r²SCAN run on TaN in P-62m, C hopping between interstitial positions, at rest C takes a site of N and pushes that atom out, at the highest saddle for diffusion along [001], C next to 1 N, host N displaced off the lattice sites finished: energy quantum of the softest of the three localised carbon vibrations with the host held fixed = 76 meV, second-lowest of the three local vibrational mode energies of C (host atoms fixed) = 84 meV, highest of the three localised-mode energies of carbon (frozen host) = 129 meV